Simulation summary

[r²SCAN with HSE06 band edges] IrF3 (iridium trifluoride) [R-3c]: E_C − E_F at the n-type dopability limit = 0.64 eV
[r²SCAN with HSE06 band edges] Be3ZnRbF9 [P-6c2] (remark: only lower bounds): E_C − E_F at the n-type dopability limit = 2.01 eV
[r²SCAN+rVV10 with HSE06 band edges] Hf2TeS6 [C2/m]: E_C − E_F at the n-type dopability limit = 0.34 eV
[r²SCAN with HSE06 band edges] NaPrSe2O8 [P-1] (remark: only lower bounds): E_C − E_F at the n-type dopability limit = 2.05 eV